| formula | symmetry | case | functional | remark | result |
|---|---|---|---|---|---|
| RuAl2B6 | R-3m | R-3m order with 42% unlike pairs | PBEsol | doubtful: it includes the strain energy of another functional's geometry | energy measured from that of the R-3m ordering with an unlike-pair fraction of 67% -7.171 meV per atom |
| chromium vanadium oxide CrVO3 | R3c, rhombohedral | under biaxial strain of +1% in the (0001) plane | PBEsol | - | magnetization M 0.20 μB per atom |